Computed values

1. a free-standing (101) film of 5 cation layers cut from tetragonal (P42/nmc) HfO2, indexed on a 3.6 × 3.6 × 5.2 Å cell, with 1 H2O taken up on each face per 45 Å² cell: LDA on r²SCAN+rVV10 geometries (remark: not checked against measurements; sensitive to the arrangement of H) magnitude of the difference between its faces' vacuum levels 0.02 eV
2. freestanding (100)-oriented ZrO2 thin film 6 cation layers thick, cut from the ferroelectric orthorhombic Pca2_1 phase, P ∥ c, 2 HCl(ads) per face, 26 Å² cell: LDA on r²SCAN+rVV10 geometries (remark: not checked against measurements; sensitive to the arrangement of H) magnitude of the difference between its faces' vacuum levels 0.00 eV